formula  space group  case  functional  remark  result  experiment
B2 CoFe  Pm-3m  -1% biaxial strain in the (111) plane  mTASK  -  calculated band gap 0.00 eV  unstrained CoFe (phase not stated): band gap 0 eV (metallic, no gap)
MoMnFeAl  P4mm  +1.2% biaxial strain in the (100) plane  MS1  -  density of states within about 0.2 eV of the Fermi level 0.365 states/eV per atom; mean Fermi velocity 2.896 10⁵ m/s; energy relative to the unstrained cell 5.016 meV/atom; mean in-plane stress, positive in tension 5.458 GPa  -
Nb2Co  I4/mcm  +3% biaxial strain in the (110) plane  r2SCAN+rVV10  -  density of states within about 0.2 eV of the Fermi level 0.828 states/eV per atom; energy relative to the unstrained cell 18.13 meV/atom; mean in-plane stress, positive in tension 6.058 GPa  -
MgPb2SnSe4  C2/m  at 2 GPa  GGA-PBEsol  doubtful: the gap is so narrow that the bands may be crossed or inverted  calculated band gap 0.11 eV  -